Computed values

Formula & Symmetry & Theory & Remark & Enthalpy of formation [eV per atom] \\
\hline
Hf2Pd3Zn6Zr & Imm2, No. 44 & r²SCAN & - & -0.45 \\
Pd6TaZn & P4/mmm, No. 123 & LDA & doubtful: it includes the strain energy of another functional's geometry & -0.48 \\
I2SSr2 & P-3m1, No. 164 & LDA & - & -2.14 \\
antiperovskite OSnSr3 & Pm-3m, No. 221 & HSE & - & -1.58 \\
AsGa3P2 & Pmn21, No. 31 & LDA & doubtful: it includes the strain energy of another functional's geometry & -0.36 \\
Gd2InLa & P4/mmm, No. 123 & HSE & not the ground state & -0.25 \\
Cu2CrInO4 & C2/m & GGA-PBEsol & not the ground state & -1.24 \\
MnS6SnTa & P3m1, No. 156 & r²SCAN & doubtful: it includes the strain energy of another functional's geometry & -0.79 \\
InScGaY2N5 & Cm & r2SCAN+D3(BJ) & - & -1.16 \\
Na3LiSe2 & P-4m2 & LDA & - & -1.09 \\
HKSn & P21/m, No. 11 & GGA-PBEsol & - & -0.23 \\
CrMo2Pd6Zn3 & Cmmm & GGA-PBEsol & not the ground state & -0.25 \\
Cu2ZnICl3 & Cm & PET-OMat-S+D3(BJ) (machine-learned potential) & - & -0.78 \\
ordered AlSi0.5Ge0.5Te3 & Cm, No. 8 & rVV10 & - & -0.21 \\
cubic double perovskite MnO6Sr2Te & - & BEEF-vdW & not the ground state & -2.11 \\
LaPdNi4 & Cmmm & rev-vdW-DF2 & doubtful: it includes the strain energy of another functional's geometry & -0.37 \\
ScSn2NbO6 & Amm2 & r²SCAN & - & -2.49 \\
Cu2I6Te & R-3, No. 148 & optB88-vdW & - & -0.47 \\
BaLi2Mg2Si2 & R-3m, No. 166 & LDA & - & -0.36 \\
Zn5S2SeTe2 & I-4m2 & r2SCAN+SOC & doubtful: it includes the strain energy of another functional's geometry & -0.74 \\
ordered GaAs0.2Sb0.8 & R3m, No. 160 & PBEsol+D3(BJ) & doubtful: it includes the strain energy of another functional's geometry & -0.08 \\
AlO3Sc & P21/m, No. 11 & r2SCAN+rVV10 & - & -3.54 \\
Mg4S5Sr & C2/m, No. 12 & MACE-MPA-0 (machine-learned potential) & - & -1.52 \\
Al4ScTa & F-43m, No. 216 & LAK & - & -0.43 \\
AgTi3 & P4/mmm, No. 123 & rMS-RPBEl & - & -0.05 \\
TaWRe2P4 & Fmm2 & HSE & - & -0.48 \\
Se2VZn & P-4m2, No. 115 & LDA & doubtful: it includes the strain energy of another functional's geometry & -0.18 \\
Cl6MgRbSb & P312, No. 149 & MS-B86bl & - & -1.43 \\
ordered LaPdZn0.5Hg0.5Ga2 & C222, No. 21 & GGA-PBEsol & - & -0.65 \\
AsCaCdNa & F-43m, No. 216 & PBEsol+D3(BJ) & - & -0.51 \\
GaAlAsSb & P3m1 & PET-OMat-S (machine-learned potential) & - & -0.26 \\
HfIrRhNi & Pmmm & r²SCAN & - & -0.70 \\